{"compound": "ScHf", "space_group": "P-6m2", "method": "Ziman's formula (on r2SCAN's electron-phonon coupling, with PBEsol's spin-orbit correction)", "r2SCAN phonon-limited temperature coefficient of resistivity α at 300 K with any correction for spin-orbit coupling [% per K]": 0.355}
{"compound": "HfIr2Zn", "space_group": "#225", "method": "Ziman's formula (on r2SCAN's electron-phonon coupling, with PBEsol's spin-orbit correction)", "r2SCAN phonon-limited temperature coefficient of resistivity α at 300 K with any correction for spin-orbit coupling [% per K]": 0.352}
{"compound": "KNa8Tl4", "space_group": "I4/mmm", "method": "Ziman's formula (on r2SCAN's electron-phonon coupling, with PBEsol's spin-orbit correction)", "r2SCAN phonon-limited temperature coefficient of resistivity α at 300 K with any correction for spin-orbit coupling [% per K]": 0.338}
{"compound": "Y3SnC", "space_group": "#221", "method": "Ziman's formula (on r2SCAN's electron-phonon coupling, with PBEsol's spin-orbit correction)", "r2SCAN phonon-limited temperature coefficient of resistivity α at 300 K with any correction for spin-orbit coupling [% per K]": 0.378}
{"compound": "Ta4AlC3", "space_group": "P63/mmc", "method": "Ziman's formula (on r2SCAN's electron-phonon coupling, with PBEsol's spin-orbit correction)", "r2SCAN phonon-limited temperature coefficient of resistivity α at 300 K with any correction for spin-orbit coupling [% per K]": 0.410}
{"compound": "MnP-type platinum monogermanide", "system": "spin-orbit: if heavy", "method": "Ziman's formula (on r2SCAN's electron-phonon coupling, with PBEsol's spin-orbit correction)", "r2SCAN phonon-limited temperature coefficient of resistivity α at 300 K with any correction for spin-orbit coupling [% per K]": 0.346}
{"compound": "BaZn2Sn2", "space_group": "#129", "method": "Ziman's formula (on r2SCAN's electron-phonon coupling, with PBEsol's spin-orbit correction)", "r2SCAN phonon-limited temperature coefficient of resistivity α at 300 K with any correction for spin-orbit coupling [% per K]": 0.344}
{"compound": "TaMo2Be2", "space_group": "#127", "method": "Ziman's formula (on r2SCAN's electron-phonon coupling, with PBEsol's spin-orbit correction)", "r2SCAN phonon-limited temperature coefficient of resistivity α at 300 K with any correction for spin-orbit coupling [% per K]": 0.410}